Simulation summary

ordered W0.5Mo0.5C (P-6m2), (10-11) surface plane / r2SCAN / surface energy per unit area: 3.61 J m⁻²
Bi2OSe2 (P4/nmm) / rev-vdW-DF2 / net magnetization: 0.00 μB/atom